Computed values

Formula; Space group; lab value; Method; Result
intermetallic Co3Al4; I4/mmm, tetragonal; -; rVV10; net magnetic moment μ 0.38 μB per atom
barium lithium silicide BaLi2Si; P63/mmc, hexagonal; BaLi2Si (Pmmn): density 2.99 g/cm³ (X-ray density); r2SCAN; "density ρ 3.058 g/cm³; average distance from each atom to its closest neighbor 2.767 Å; lattice constant a 4.559 Å; c-axis length 10.82 Å; average distance from the Li site to its 6 nearest neighbors 2.701 Å"